Computed values

| Compound | Symmetry | Case | Theory | Remark | Result |
|---|---|---|---|---|---|
| Pd2Si | P-62m | V_Si–He complex, lowest-energy Si site, He coordinated to 9 Pd | DFT-r2SCAN | rough, from a coarse k-mesh | defect relaxation volume 2.8 Å^3 |
| tetragonal rutile SnO2 | - | Sb–Zn defect pair (Sb_{Sn}–Zn_{Sn}), most stable geometry for each charge state | HSEsol | not checked against measurements | relaxation volume in charge state +1 with the Fermi level at the valence band maximum -0.9 Å^3; V_rel (q = +1, EF = CBM) 7.7 Å^3 |
| zinc-blende GaP | - | substitutional Cr on the Ga site, most stable geometry for each charge state | DFT-r2SCAN | not checked against measurements | relaxation volume in charge state +1 with the Fermi level at the valence band maximum -0.4 Å^3; V_rel (q = +1, EF = CBM) -3.5 Å^3; linear strain dependence of the formation energy under in-plane biaxial tension on (001), defect charge +1, Fermi level pinned at the valence band edge 2 meV/%; ∂E_form/∂ε for [110] uniaxial loading with free lateral relaxation, tensile strain positive, charge +1, Fermi energy at the VBM 1 meV/% |
| β-Ga2O3 | C2/m | Li on Ga's site next to Zr on Ga's site, in its lowest form at each charge | DFT-HSE06 | not checked against measurements | relaxation volume in charge state -1 with the Fermi level at the valence band maximum 11.0 Å^3; V_rel (q = -1, EF = CBM) 3.6 Å^3; linear strain dependence of the formation energy under in-plane biaxial tension on (001), defect charge -1, Fermi level pinned at the valence band edge -154 meV/%; ∂E_form/∂ε for [100] uniaxial loading with free lateral relaxation, tensile strain positive, charge -1, Fermi energy at the VBM -43 meV/% |
| hexagonal GaN | - | As–Cd defect pair (As_{N}–Cd_{Ga}), most stable geometry for each charge state | DFT-HSE06 | the pair may not be bound; not checked against measurements | relaxation volume in charge state -1 with the Fermi level at the valence band maximum 25.1 Å^3; V_rel (q = -1, EF = CBM) 19.0 Å^3; linear strain dependence of the formation energy under in-plane biaxial tension on (001), defect charge -1, Fermi level pinned at the valence band edge -496 meV/%; ∂E_form/∂ε for [100] uniaxial loading with free lateral relaxation, tensile strain positive, charge -1, Fermi energy at the VBM -168 meV/% |
| wurtzite ZnO | P63mc | In–vacancy defect pair (In_{Zn}–V_{Zn}), most stable geometry for each charge state | HSEsol | not checked against measurements | relaxation volume in charge state 0 6.2 Å^3; rate of change of formation energy with (001) in-plane biaxial tensile strain at charge 0 -138 meV/%; dE_f/dε for uniaxial stress ∥ [100] (ε > 0 in tension, q = 0, min. over orientations) -42 meV/%; strain derivative of the defect formation energy for uniaxial stress along [100] (tensile strain positive), charge state 0, maximum over defect orientations -33 meV/% |
| 4H-SiC | P63mc | vanadium (V, which isn't a vacancy) on Si's site next to interstitial F, in its lowest form at each charge | DD-r²SCAN | not checked against measurements | relaxation volume in charge state -1 with the Fermi level at the valence band maximum 12.4 Å^3; V_rel (q = -1, EF = CBM) 11.9 Å^3; linear strain dependence of the formation energy under in-plane biaxial tension on (001), defect charge -1, Fermi level pinned at the valence band edge -303 meV/%; rate of change of the formation energy with uniaxial-stress tensile strain along [100], q = -1, Fermi energy at the valence band edge, lowest value over orientations -131 meV/%; max ∂E_form/∂ε for [100] uniaxial stress, tension positive, maximum taken over orientations, charge state q = -1, εF = VBM -100 meV/% |
| monoclinic ZrO2 | P21/c | F–Sc defect pair (F_{O}–Sc_{Zr}), most stable geometry for each charge state | HSEsol | not checked against measurements | relaxation volume in charge state 0 -0.1 Å^3; rate of change of formation energy with (001) in-plane biaxial tensile strain at charge 0 18 meV/%; strain derivative of the defect formation energy under uniaxial tension along [100], charge state 0 -8 meV/% |
| cubic ZnS | - | As interstitial, in the lowest-energy configuration along its migration path | DFT-PBEsol | a rival form or path lies close; not checked against measurements | relaxation volume in charge state -1 with the Fermi level at the valence band maximum 28.3 Å^3; V_rel (q = -1, EF = CBM) 19.6 Å^3 |
| c-Si | - | As–Se defect pair (As_{Si}–Se_{Si}), most stable geometry for each charge state | DD-r²SCAN | - | relaxation volume in charge state 0 7.8 Å^3; rate of change of formation energy with (001) in-plane biaxial tensile strain at charge 0 -61 meV/%; dE_f/dε for uniaxial stress ∥ [110] (ε > 0 in tension, q = 0, min. over orientations) -63 meV/%; strain derivative of the defect formation energy for uniaxial stress along [110] (tensile strain positive), charge state 0, maximum over defect orientations 6 meV/% |
| rock-salt MgO | - | Sc–vacancy defect pair (Sc_{Mg}–V_{Mg}), most stable geometry for each charge state | DFT-HSE06 | not checked against measurements | relaxation volume in charge state -1 with the Fermi level at the valence band maximum 5.6 Å^3; V_rel (q = -1, EF = CBM) -4.8 Å^3; minimum dE_f/dε over defect orientations for biaxial tensile strain in the (001) plane, q = -1, EF at the VBM -85 meV/%; biaxial strain coefficient of the defect formation energy ((001) plane, tensile positive), highest value over all orientations, charge state -1, Fermi energy at the valence-band edge -67 meV/%; rate of change of the formation energy with uniaxial-stress tensile strain along [110], q = -1, Fermi energy at the valence band edge, lowest value over orientations -40 meV/%; max ∂E_form/∂ε for [110] uniaxial stress, tension positive, maximum taken over orientations, charge state q = -1, εF = VBM -27 meV/% |
| beta-Si3N4 | - | Ti–H defect pair (Ti_{Si}–H_{i}), most stable geometry for each charge state | DFT-HSE06 | not checked against measurements | relaxation volume in charge state -1 with the Fermi level at the valence band maximum 9.6 Å^3; V_rel (q = -1, EF = CBM) 7.4 Å^3; linear strain dependence of the formation energy under in-plane biaxial tension on (001), defect charge -1, Fermi level pinned at the valence band edge -164 meV/%; rate of change of the formation energy with uniaxial-stress tensile strain along [100], q = -1, Fermi energy at the valence band edge, lowest value over orientations -100 meV/%; max ∂E_form/∂ε for [100] uniaxial stress, tension positive, maximum taken over orientations, charge state q = -1, εF = VBM -14 meV/% |
| cubic Sc2O3 | Ia-3 | Fe–vacancy defect pair (Fe_{Sc}–V_{Sc}), in the lowest-energy configuration along its migration path | DFT-r2SCAN | a rival form or path lies close; not checked against measurements | relaxation volume in charge state -3 with the Fermi level at the valence band maximum 6.0 Å^3; V_rel (q = -3, EF = CBM) 2.1 Å^3 |
| ZrHfO4 | Pc | Sr–Ta defect pair (Sr_{Hf}–Ta_{Hf}), alloy with ordered site occupancies, energetically preferred defect structure taken separately for each charge | DD-r²SCAN | not checked against measurements | relaxation volume in charge state -1 with the Fermi level at the valence band maximum 10.6 Å^3; V_rel (q = -1, EF = CBM) 8.4 Å^3; linear strain dependence of the formation energy under in-plane biaxial tension on (001), defect charge -1, Fermi level pinned at the valence band edge -193 meV/%; ∂E_form/∂ε for [100] uniaxial loading with free lateral relaxation, tensile strain positive, charge -1, Fermi energy at the VBM -35 meV/% |
| ZrSiO4 | I41/amd | interstitial In, in the lowest form on its migration path | DFT-r2SCAN | not checked against measurements | relaxation volume in charge state +1 with the Fermi level at the valence band maximum 19.0 Å^3; V_rel (q = +1, EF = CBM) 23.4 Å^3 |
| baddeleyite-type HfO2 | - | Sc–Cu defect pair (Sc_{Hf}–Cu_{i}), most stable geometry for each charge state | DFT-HSE06 | not checked against measurements | relaxation volume in charge state +1 with the Fermi level at the valence band maximum 5.5 Å^3; V_rel (q = +1, EF = CBM) 5.5 Å^3 |